First-principles data

hybrid DFT (HSE06) run on zinc-blende GaAs, defect pair of a substitutional Te impurity at the As site and a vacancy on the Ga sublattice, charge 0, spin 1, about C3v symmetry, nucleus: As with 4 Ga at 2.45 to 2.47 Å, 4.11 Å from the atom with the most spin, mean of 3 alike (remark: the ground state is unsure; probably depends on the cell's size; the isotropic part lacks core polarization; in a test radical the isotropic part was over 25% off the all-electron value) finished: isotropic part of the ⁷⁵As hyperfine interaction = 4.08 MHz, ⁷⁵As anisotropic hyperfine constant b (A∥ = a + 2b) = 6.21 MHz